We ran GGA-PBEsol on B diffusion along the Σ7 (321)[-111] symmetric tilt grain boundary in bcc Mo (remark: the same calculation in r2SCAN missed its lab check) and found that its segregation energy, E_seg, with respect to the most stable bulk site in Mo (negative for attraction) is -2.86 eV.

When Re diffusion along the coincidence-site-lattice interface between Mo(110) and β-Si₃N₄(0001) (15:2 heterointerface supercell, azimuthal angle 19.5°, misfit strain of 3.6% and 1.5% accommodated in Si₃N₄) is calculated with r²SCAN (remark: this method missed its lab check; an idealized interface), the segregation energy, E_seg, with respect to the most stable bulk site in Mo (negative for attraction) is -0.45 eV.